Simulation summary

DFT (PBEsol) gives S-site As in BaAgSF in P4/nmm (substitution level 1/8) a calculated widest band gap in the vicinity of the Fermi level of 1.178 eV and a calculated HOMO-LUMO gap of 0.000 eV.

DFT (PBEsol) predicts that a neutral Pt-on-Se antisite (site 3 of 4) in a sheet of Hf₂PtSe₄Te₂ (27-site supercell) has a calculated HOMO-LUMO gap of 0.026 eV.

DFT (PBEsol) gives Sc₂ZrGa₂ in P4/mbm (remark: without LO-TO splitting) a highest Γ-point phonon frequency of 286 cm^-1.

DFT (PBEsol) gives S-site P (3-fold site) in a sheet of Pd₃V₂S₈ (doped with 3.12% phosphorus) a distance between the outermost atomic planes of 7.970 Å and a ΔA_atom/A_atom of 0.422 %.